Computed values

K₂MnBr₅ (I4mm, #107)
functional: r²SCAN+rVV10
density ρ: 3.37 g/cm3
E_hull (compound itself excluded from the hull): 41 meV atom⁻¹
atomisation energy per atom: 3.04 eV/atom

YZnSn (P6₃/mmc, #194)
functional: rev-vdW-DF2
formation energy from the elements: -0.65 eV/atom

zinc-blende AlP
functional: HSE06
calculated band gap: 2.28 eV
observed: band gap 2.43 eV

zircon-type ScVO₄ (I4₁/amd, #141), temperature: 300
functional: Boltzmann equation in PET-MAD, on a structure that the potential relaxed and DFT didn't
direction-averaged lattice thermal conductivity at room temperature from the phonon BTE with a machine-learning interatomic potential: 4.04 W/m-K
κph at room temperature along the most thermally conductive direction, from the BTE using a machine learning potential (MLP): 4.57 W/m-K
smallest eigenvalue of κ_lat (ML potential, phonon BTE, T = 300 K): 3.78 W/m-K
lattice thermal conductivity anisotropy ratio κ_max/κ_min at room temperature (BTE, machine-learned potential): 1.21
average isotopically pure lattice thermal conductivity at room temperature (BTE, machine-learning potential): 4.05 W/m-K
mean relative phonon linewidth at room temperature (BTE, machine-learning potential): 3.75 %

chalcopyrite AgAlS₂ (I4̄2d, #122)
functional: B3LYP, of the electrons alone, at long wavelengths
double refraction: 0.066
refractive index: 2.210
observed: refractive index 2.3 (chalcopyrite)

CaPrCrO₄ (Cmc2₁, #36)
functional: r²SCAN+U
formation energy from the elements: -3.14 eV/atom

wolframite-type MgWO₄
functional: Boltzmann equation in r²SCAN+U
wave-like tunneling fraction of the lattice thermal conductivity at room temperature from the Boltzmann transport equation with r2SCAN+U: 4.40 %
r2SCAN+U Boltzmann-transport phonon thermal conductivity anisotropy factor (highest/lowest direction) at room temperature: 1.90
r2SCAN+U BTE phonon thermal conductivity κph in the direction of poorest heat conduction at room temperature: 5.56 W/m-K
average phonon linewidth-to-frequency ratio at room temperature from the Boltzmann transport equation with r2SCAN+U: 1.55 %
average lattice thermal conductivity at room temperature from the Boltzmann transport equation with r2SCAN+U: 7.74 W/m-K

Pd5B2 (C2/c)
functional: r2SCAN
twice the first moment of the Eliashberg function α²F(ω) in r2SCAN: 222 meV²
logarithmic average phonon frequency ω_log: 16.7 meV